Calculated properties

[r2SCAN+rVV10] glassy Al2O3-B2O3 (33 mol% B2O3, balance Al2O3) (remark: a learned potential made the glass): density (d) = 2.816 g/cm3, Young's modulus = 116.621 GPa, average cation coordination = 4.096, mean bond length ⟨d⟩ = 1.704 angstrom, formation energy per atom = -2.983 eV per atom
[r2SCAN+rVV10] amorphous Si72Y28 oxynitride with 23% N (remark: a learned potential made the glass): mean Born effective charge (BEC) on nitrogen atoms = -2.25 e, mean Born effective charge (BEC) on oxygen atoms = -1.93 e, mean Born effective charge (BEC) on silicon atoms = 3.22 e, mean Born effective charge (BEC) on yttrium atoms = 3.67 e